| Formula | System | Functional | Remark | O 1s binding energy shift in the initial-state approximation, relative to the O mean in the pristine film [eV] | Initial-state contribution to the O 1s binding energy shift, referenced to the same atom with no defect present [eV] |
|---|---|---|---|---|---|
| amorphous In-Ga-Zn oxide (In:Ga:Zn = 2:1:3) | O atom (bonded to 2 Ga and 2 Zn; to 1 In, 1 Ga and 1 Zn without the defect; 2.92 Å from the defect) at an O vacancy (charge +2; the missing O was bonded to 1 Ga and 2 Zn; nearest metals Zn at 2.0 Å, Ga at 2.4 Å, Zn at 2.7 Å, Zn at 2.8 Å and Ga at 3.3 Å) | r²SCAN | not checked against measurements; a learned potential made the glass; includes a lasting rearrangement of the glass; without the cell's charged background, about 0.2 eV higher per unit of positive charge; with the core hole its sign may differ | 0.47 | 0.69 |
| amorphous gallium-zinc oxide (1:1 Ga:Zn) | O atom (bonded to 3 Ga; 2.84 Å from the defect) at interstitial H (charge -1; as a hydroxyl; nearest metals Zn at 2.4 Å, Ga at 2.5 Å, Ga at 2.6 Å, Zn at 2.6 Å and Ga at 2.9 Å) | r²SCAN | not checked against measurements; a learned potential made the glass; metals trap two of the electrons; without the cell's charged background, about 0.2 eV higher per unit of positive charge; with the core hole its sign may differ | 0.50 | 0.02 |